Computed values

According to rVV10, PdSeS in P2<sub>1</sub>/c has a unit cell dimension a of 5.729 Å, a lattice constant b of 5.825 Å, a length of lattice vector c of 7.659 Å, a mass per unit volume of 5.654 g/cm^3, a mean nearest-neighbour distance of 2.324 Å and a lattice parameter β (conventional cell) of 91.87 degrees.
At the PET-OMat-S (machine-learned potential) level, LaBiFe<sub>2</sub>O<sub>6</sub> in R3 (+0.8% (0001) biaxial strain) shows a cell volume per atom of 13 Å3/atom.